| Formula | Space group | Case | Theory | Remark | Result |
|---|---|---|---|---|---|
| hexagonal TaTiSe₂Te₂ | No. 187 | - | PBE | - | density of electronic states g(E) within roughly 0.2 eV on either side of the Fermi level 0.748 states/eV per atom |
| fcc Ta | - | - | PBEsol | - | density of electronic states g(E) within roughly 0.2 eV on either side of the Fermi level 1.197 states/eV per atom; mean Fermi velocity ⟨vF⟩ 5.741 10⁵ m/s; relative energy vs. the P42/mnm polymorph 256.0 meV atom⁻¹ |
| rhombohedral CoFeC₂O₆ | No. 148 | (0001) in-plane biaxial strain of -2.4%, no out-of-plane cell relaxation | PBE+U | - | density of electronic states g(E) within roughly 0.2 eV on either side of the Fermi level 0.382 states/eV per atom; spin polarization ratio near the Fermi energy -100 %; largest atomic spin magnetic moment 3.657 μB |
| Au4SnSiSb4 | Amm2 | - | PBEsol | doubtful | density of electronic states g(E) within roughly 0.2 eV on either side of the Fermi level 0.518 states/eV per atom |
| Pt3Pd3GeSi2 | Amm2 | +1.2% biaxial strain in the (001) plane | revPBE | - | density of electronic states g(E) within roughly 0.2 eV on either side of the Fermi level 0.198 states/eV per atom |
| tetragonal Ti₂BiLaO₆ | No. 123 | P = 4 GPa | LAK | - | density of electronic states g(E) within roughly 0.2 eV on either side of the Fermi level 0.636 states/eV per atom |
| CuZnO2 | C2/m | - | PBE | - | density of electronic states g(E) within roughly 0.2 eV on either side of the Fermi level 0.587 states/eV per atom |
| hexagonal InSe | No. 194 | initially wurtzite | LDA | - | density of electronic states g(E) within roughly 0.2 eV on either side of the Fermi level 0.509 states/eV per atom; mean Fermi velocity ⟨vF⟩ 6.044 10⁵ m/s |
| orthorhombic Sn₂Cu₃Ni₃ | No. 38 | (100) in-plane biaxial strain of +2.4%, no out-of-plane cell relaxation | RPBE | - | density of electronic states g(E) within roughly 0.2 eV on either side of the Fermi level 0.602 states/eV per atom |
| rhombohedral Si₅Ge₃Sn₂ | No. 160 | uniaxial strain ∥ [0001]: +1.2% | optB86b-vdW | - | density of electronic states g(E) within roughly 0.2 eV on either side of the Fermi level 0.045 states/eV per atom |
| tetragonal TaNbSi₂ | No. 123 | fixed HfTaSi₂ cell | PBEsol | - | density of electronic states g(E) within roughly 0.2 eV on either side of the Fermi level 0.665 states/eV per atom; mean Fermi velocity ⟨vF⟩ 5.298 10⁵ m/s; shear modulus (VRH average) 59.47 GPa; isotropic Young's modulus in the Voigt–Reuss–Hill (VRH) scheme 155.3 GPa; C11 209.3 GPa; C12 149.7 GPa |
| tetragonal Cr₂Nb₂CN | No. 99 | uniaxial [100] strain of -4.5%, laterally clamped | r2SCAN | - | density of electronic states g(E) within roughly 0.2 eV on either side of the Fermi level 0.345 states/eV per atom; strain energy per atom 44.11 meV atom⁻¹; uniaxial stress (tension positive) -29.47 GPa |
| tetragonal SnCdO₂ | No. 123 | fixed CdZnO₂ cell | revTPSS | - | density of electronic states g(E) within roughly 0.2 eV on either side of the Fermi level 0.162 states/eV per atom; mean Fermi velocity ⟨vF⟩ 5.833 10⁵ m/s |
| tetragonal MoNbN₂ | No. 123 | - | revTPSS | - | density of electronic states g(E) within roughly 0.2 eV on either side of the Fermi level 0.608 states/eV per atom; mean Fermi velocity ⟨vF⟩ 5.361 10⁵ m/s |
| hexagonal SnCo₂ | No. 194 | P = 10 GPa | PBEsol | - | density of electronic states g(E) within roughly 0.2 eV on either side of the Fermi level 1.482 states/eV per atom; spin polarization ratio near the Fermi energy -48.32 %; largest atomic spin magnetic moment 0.749 μB |
| VSn3S8 | - | sheet | rSCAN | doubtful: a missing or small moment may come from starting with too little spin, or none | density of electronic states g(E) within roughly 0.2 eV on either side of the Fermi level 0.495 states/eV per atom |
| CoNiGeSi | Pmm2 | -1% biaxial strain in the (100) plane | PBEsol | doubtful: the average over energy may be far from the value at the Fermi level itself, and can even change the other way | density of electronic states g(E) within roughly 0.2 eV on either side of the Fermi level 0.530 states/eV per atom |
| monoclinic Sn₄Au₂NiCo | No. 10 | - | LAK | - | density of electronic states g(E) within roughly 0.2 eV on either side of the Fermi level 0.427 states/eV per atom |
| rutile VO2 | P42/mnm | - | r2SCAN | - | density of electronic states g(E) within roughly 0.2 eV on either side of the Fermi level 0.454 states/eV per atom; spin polarization ratio near the Fermi energy 100 % |
| D022 Pd₃Nb | No. 139 | under biaxial strain of -2.4% in the (100) plane | PBEsol | - | density of electronic states g(E) within roughly 0.2 eV on either side of the Fermi level 0.464 states/eV per atom; mean Fermi velocity ⟨vF⟩ 4.567 10⁵ m/s; strain energy per atom 16.82 meV atom⁻¹; average in-plane stress (tensile positive) -7.640 GPa |
| tetragonal ZnLaSbS | No. 129 | under biaxial strain of -1.5% in the (100) plane | PBE | - | density of electronic states g(E) within roughly 0.2 eV on either side of the Fermi level 0.131 states/eV per atom; strain energy per atom 1.617 meV atom⁻¹; average in-plane stress (tensile positive) -0.636 GPa |
| tetragonal TiYSi | No. 129 | - | r2SCAN | doubtful: the cells may be in different spin or electronic states, so their differences needn't come from the stated change | density of electronic states g(E) within roughly 0.2 eV on either side of the Fermi level 0.451 states/eV per atom |
| monoclinic Al₄NiCo₂ | No. 8 | - | r2SCAN+rVV10 | - | density of electronic states g(E) within roughly 0.2 eV on either side of the Fermi level 0.367 states/eV per atom; spin polarization ratio near the Fermi energy -23.79 %; largest atomic spin magnetic moment 0.915 μB |
| Pb3Si | P63mc | - | PBE | - | density of electronic states g(E) within roughly 0.2 eV on either side of the Fermi level 0.339 states/eV per atom; shear modulus (VRH average) 9.22 GPa; isotropic Young's modulus in the Voigt–Reuss–Hill (VRH) scheme 25.13 GPa; C11 40.92 GPa; C12 22.68 GPa; C13 25.23 GPa |
| TaCrC2 | P-6m2 | at 10 GPa | r2SCAN+rVV10 | - | density of electronic states g(E) within roughly 0.2 eV on either side of the Fermi level 0.619 states/eV per atom; mean Fermi velocity ⟨vF⟩ 3.775 10⁵ m/s |
| rhombohedral NiZrSi₄ | No. 166 | fixed TiNiSi₄ cell | PBE | - | density of electronic states g(E) within roughly 0.2 eV on either side of the Fermi level 0.259 states/eV per atom |
| RuOCl₂ | - | sheet, biaxially strained in plane by -1% | PBE | - | density of electronic states g(E) within roughly 0.2 eV on either side of the Fermi level 0.241 states/eV per atom; strain energy per atom 3.674 meV atom⁻¹; mean normal membrane stress (tension positive) -1.700 N/m |
| α-MoSi₂ | - | under biaxial strain of +1.5% in the (110) plane | r2SCAN | - | density of electronic states g(E) within roughly 0.2 eV on either side of the Fermi level 0.075 states/eV per atom |
| orthorhombic ZrHf₃N₄ | No. 65 | fixed Hf₃TiN₄ cell | PW91 | - | density of electronic states g(E) within roughly 0.2 eV on either side of the Fermi level 0.300 states/eV per atom |
| cubic Zr₃HfC₄ | No. 221 | uniaxial strain ∥ [111]: -2% | LAK | - | density of electronic states g(E) within roughly 0.2 eV on either side of the Fermi level 0.097 states/eV per atom |
| MnTaP2 | P-3m1 | - | PBE | - | density of electronic states g(E) within roughly 0.2 eV on either side of the Fermi level 0.523 states/eV per atom; mean Fermi velocity ⟨vF⟩ 3.333 10⁵ m/s; spin polarization ratio near the Fermi energy -15.57 %; largest atomic spin magnetic moment 2.075 μB |
| Sn3Bi2 | P-3m1 | - | PBEsol | doubtful | density of electronic states g(E) within roughly 0.2 eV on either side of the Fermi level 0.438 states/eV per atom |